First-principles data

[WC] Hf1 O8 Sn2 Zr1 (space group C2/m, #12): hole effective mass (harmonic mean over directions) = 1.777 mₑ
[CHGNet 0.3.0 (machine-learned potential)] Ba2 O6 Ti1 Zr1 (space group Amm2, #38): atomic volume = 14.6 Å³/atom